DFT results

BaMnWO6 (P312) | DFT-r2SCAN (remark: doubtful) | conduction-band effective mass: 2.55 m0
tetragonal scandium gallium nitride Sc2GaN3 (I4/mmm, tetragonal), +1% (001) biaxial strain | PET-OMAD-S (machine-learned potential) | strain energy Es: 2.265 meV per atom | average in-plane stress (σxx + σyy)/2 (tensile > 0): 3.289 GPa
HfPtNiAl (F-43m) | DFT-r2SCAN | D(E) averaged from about 0.2 eV below to about 0.2 eV above EF: 0.590 states/eV per atom | average Fermi velocity: 4.653 10⁵ m/s | ħω_p (directional average): 4.815 eV | ρ × λ (directional average): 10.50 10⁻¹⁶ Ω m²
monoclinic Cd3PBrI2 (Pm, monoclinic), uniaxial [010] strain of +1.5%, laterally clamped | DFT-HSE06 | calculated electronic band gap: 2.15 eV